First-principles data

the D03 trimanganese silicide(110) surface was studied in r2SCAN, where its specific surface energy equals 1.8 J/m².
A (221) slab of titanium tungsten silicide (Ti2WSi2) in P4/mbm was studied in PBEsol, where its specific surface energy equals 2.5 J/m².